HSE06 on r2SCAN geometries predicts that an O atom (neighbours Zn at 1.94 Å (which has 4 O), Ga at 1.94 Å (5 O), Zn at 1.95 Å (3 O), Zn at 2.04 Å (5 O); 4.56 Å from the defect) at an O vacancy holding one H (charge 0; as H on metal; the missing O was bonded to 1 Ga and 2 Zn; nearest metals Ga at 1.6 Å, Zn at 2.1 Å, Zn at 2.9 Å, Zn at 3.1 Å and Zn at 3.5 Å) in non-crystalline Ga-Zn oxide of metal composition Ga:Zn = 1:5 (remark: not checked against measurements; a learned potential made the glass; this form is never the stable one in HSE06) has a contact hyperfine parameter for O-17 of -25.5 MHz, a principal value of A(¹⁷O) with the smallest magnitude of -16.9 MHz, a ¹⁷O hyperfine principal value (intermediate in magnitude) of -17.2 MHz and a principal value of A(¹⁷O) with the largest magnitude of -42.6 MHz. HSE06 on r2SCAN geometries gives an O atom (neighbours Ga at 1.90 Å (which has 5 O), Zn at 1.98 Å (5 O), In at 2.10 Å (4 O); H at 2.25 Å; 2.25 Å from the defect) at an O vacancy holding two H (charge +1; as two H on metals; the missing O was bonded to 2 In, 1 Ga and 1 Zn; nearest metals In at 2.1 Å, Zn at 2.2 Å, Ga at 2.3 Å, In at 2.7 Å and Zn at 3.1 Å) in amorphous InGaZnO4 (remark: a learned potential made the glass; the structure isn't a minimum in HSE06; this form is never the stable one in HSE06) a contact hyperfine parameter for O-17 of -41.0 MHz, a principal value of A(¹⁷O) with the smallest magnitude of -22.1 MHz, a ¹⁷O hyperfine principal value (intermediate in magnitude) of -23.0 MHz and a principal value of A(¹⁷O) with the largest magnitude of -78.0 MHz.